Simulation summary

(001)-oriented ferroelectric Hf$_{0.5}$Zr$_{0.5}$O$_{2}$ film (Pca2_1) sandwiched between short-circuited HfN(001) electrodes, 8 cation planes thick, ordered alloy, rock-salt HfN strained to fit the film, abrupt single-domain model, polarization counted from cubic fluorite, at the interface that the polarization points away from by r2SCAN+rVV10 (remark: not checked against measurements; the film became distorted at an interface; the film reconstructed here) → areal density of contacts from the film's Hf to the electrode's N 3.8 per nm², shortest length of contacts from the film's Hf to the electrode's N 2.65 Å, mean length of contacts from the film's Hf to the electrode's N 2.71 Å, areal density of contacts from the film's Zr to the electrode's Hf 11.4 per nm², shortest length of contacts from the film's Zr to the electrode's Hf 3.20 Å, mean length of contacts from the film's Zr to the electrode's Hf 3.44 Å